Computed values

HSE06 (partly with r2SCAN force constants) + T-matrix and Boltzmann transport gives substitutional vanadium on the Si site in 4H-carborundum in P63mc (4H polytype, quasicubic silicon site, +1 charge state, defect density 1 × 10²⁰ cm⁻³, without phonon-electron scattering, orientational average) (remark: the same calculation in r2SCAN missed its lab check on dopants that give free carriers; the defect's scattering is probably a little low; from a small supercell, whose images affect the defect strongly) a decrease in the lattice contribution to the thermal conductivity at 300 K of 43 % and an increase in inverse thermal conductivity at 300 K of 1.6 m K/kW.